DFT results

* hexagonal WSe2 (0001) covered by cubic PtAs2 (110): r2SCAN+rVV10 ideal work of separation (W_sep) 0.342 J m⁻², shortest interatomic distance across the interface 2.97 Å, interface dipole potential 0.202 eV